RuPt intermetallic (Pmn21), (1 0 0) facet, thickness t = 8.2 Å; optB88-vdW; work function φ 5.23 eV
potassium magnesium arsenide (KMgAs) (P63mc), (11-20) facet, thickness t = 4.5 Å; revPBE+D3; ionization potential (IP) 2.54 eV
fcc Zr, neutral O interstitial defect (O_i), 27-atom supercell; DFT-PBEsol; mean density of states in a window of roughly ±0.4 eV centred on EF 1.303 states/eV per atom
CoRu7Ge4Si4 (P1), two solute atoms near each other; PET-OMat-S+D3(BJ) (machine-learned potential); defect–defect interaction energy (negative if attractive) -0.059 eV
ordered W0.5Mo0.5N (P3m1), (11-20) facet, thickness t = 8.8 Å; DFT-PBE; work function φ 4.17 eV
hafnium tungsten oxide (HfWO4) (P21/c), (0 0 1) facet, thickness t = 10.2 Å; DFT-PBE (remark: doubtful: it includes the strain energy of another functional's geometry); E_surf 0.75 J m⁻²
α-cristobalite GaPO4, (1 1 0) facet, thickness t = 14.5 Å; DFT (LDA); E_surf 0.95 J m⁻²
sodium chromium oxide (Na2CrO4) (Cmcm), N substitutional on O (NO) (3-fold site), 12.5% N-doped; mBJ (remark: doubtful); calculated largest gap near EF 2.006 eV
HfTiS4 (Cmmm), (010) surface, 4.2 Å film; DFT-PBEsol; E_surf 0.75 J m⁻²
yttrium gallium oxide (YGaO3) (R3c); DFT-PBEsol; εs 18.2
CoFe (C2/m), (100) surface, 8.5 Å film; DFT-PBE; work function φ 4.07 eV
Mo2Se3Te (P3m1), As substituting for Se (site 2 of 3), under -1.5% of biaxial strain in the (0001) plane, 1 in 27; PBE+D3(BJ); substitution energy 1.30 eV